- diamond-cubic Ge, substitutional cobalt dopant, at the measured lattice, charge -1, spin 1, about C3v symmetry, nucleus: Ge with 4 Ge at 2.45 to 2.46 Å, 6.14 Å from the atom with the most spin, mean of 3 alike: HSE06 (remark: sensitive to the k-mesh) Voronoi spin population of the atom -0.001 electrons, integrated s spin density inside the atomic PAW sphere 0.001 electrons, p-orbital spin population in the atom's PAW sphere -0.002 electrons